DFT results

When B8 barium monoxide is calculated with DFT-r2SCAN, the average volume per atom is 20.5 Å³/atom.
When InAlSe2 (P-1) is calculated with DFT-PBEsol, the directionally averaged hole effective mass (harmonic mean) is 0.321 m_e, the Hill-averaged shear modulus GH is 11.99 GPa, the E_Hill is 30.44 GPa, the Poisson's ratio (Voigt–Reuss–Hill average) is 0.269, the speed of sound (longitudinal, polycrystalline) is 2.810 km/s and the polycrystalline shear wave velocity is 1.579 km/s.
When a two-dimensional (2D) nanosheet of ZnPS3 (P-1) (2 monolayers) is calculated with TM, the electron affinity χ is 3.19 eV.
We ran HSE12s on Rb replacing Ba (RbBa) in Ba2MnO4 (I4/mmm) (1/10 substitution) (remark: not the ground state) and found that its electronic DOS in a window of about ±0.4 eV centered on the Fermi energy is 0.106 states/eV per atom, its degree of spin polarisation around EF is -79.56 %, its total magnetic moment per cell is 16 Bohr magnetons and its largest local spin magnetic moment μ_spin is 2.818 Bohr magnetons.
When Ge replacing Ga (GeGa) (site 3 of 4) in Ga3PSb2 (R3) (1/24 substitution) is calculated with DFT-PBEsol (remark: doubtful), the substitution energy E_sub is 0.95 eV.
We ran optB88-vdW on KRhSe2 (P-3m1) and found that its effective mass of electrons is 0.35 m_e.
When Sc2W2C3(001) (C2/m) (film thickness 15.5 Å) is calculated with HSE12, the computed band gap is 0.00 eV.
We ran DFT-r2SCAN on Ga replacing Zn (GaZn) in MgHg2ZnS4 (R3m) (1/4 substitution) and found that its substitution energy E_sub is 1.16 eV.
When Ti4Ir2Co (R-3m) is calculated with DFT-PBEsol, the electronic DOS in a window of about ±0.4 eV centered on the Fermi energy is 0.914 states/eV per atom, the degree of spin polarisation around EF is 10.79 % and the largest local spin magnetic moment μ_spin is 0.484 Bohr magnetons.
We ran PBEsol+D3 on RbNaHg2Br6 (R-3) (remark: doubtful) and found that its directionally averaged hole effective mass (harmonic mean) is 1.669 m_e.
When the (101) surface of ZrV2Ga4 (I4/mmm) (12.0 Å film) is calculated with HSE12s (remark: doubtful: it includes the strain energy of another functional's geometry), the surface energy γ is 1.64 J/m2.
We ran DFT-r2SCAN on MnFe2Ni (I4/mmm) (remark: doubtful: it relaxed to a cell whose proportions differ from the given one's by over 8%) and found that its electronic DOS in a window of about ±0.4 eV centered on the Fermi energy is 0.752 states/eV per atom, its degree of spin polarisation around EF is -50.92 % and its largest local spin magnetic moment μ_spin is 3.539 Bohr magnetons.
When SrVO3(010) (P21/m) (film thickness 4.0 Å) is calculated with DFT-HSE06, the valence band maximum below the vacuum level is 4.56 eV.
When Mg2ZnO3(010) (Cmmm) (film thickness 6.4 Å) is calculated with DFT-r2SCAN, the surface energy γ is 0.97 J/m2.
We ran r²SCAN+D4 on a two-dimensional (2D) nanosheet of CaS2C2O6F6 (R-3) (1 ML) and found that its valence band maximum below the vacuum level is 8.43 eV.
We ran SCAN on SrHN(110) (Cmcm) (film thickness 12.0 Å) and found that its valence band maximum below the vacuum level is 2.96 eV.